Bi1 Ga1 La1 Sb1 [C2221] / r2SCAN+rVV10 / second-largest principal plasma energy ħω_p as a fraction of the largest: 1 / flat-surface solar absorptance: 46 % / T_vis (daylight, 10 nm thick film): 24 % / negative of the ratio of the real to the imaginary part of the permittivity at 633 nm: 0.00 / power reflection coefficient at 633 nm: 48 % / difference in %R between polarizations (λ = 633 nm): 1 points